{"formula": "LuPt", "sg": "Pnma", "case": "r2SCAN structure, axes b < c < a", "xc": "r²SCAN with spin–orbit coupling + Boltzmann transport with a constant relaxation time", "remark": "the same calculation in r2SCAN missed its lab check on Hall coefficients for a constant mean free path; a component's sign depends on the scattering that is assumed", "normal Hall coefficient at 295 K (low field along a, negative for n-type conduction) [×10⁻¹⁰ m³/C]": 0.547, "weak-field ordinary Hall coefficient at 295 K with the magnetic field along the b axis [×10⁻¹⁰ m³/C]": -0.592, "ordinary Hall resistivity per unit field ρH/B at 295 K for weak B along c (negative for electron-like conduction) [×10⁻¹⁰ m³/C]": 1.85, "orientation-averaged normal Hall coefficient at 295 K (low field, negative for n-type conduction) [×10⁻¹⁰ m³/C]": 0.603}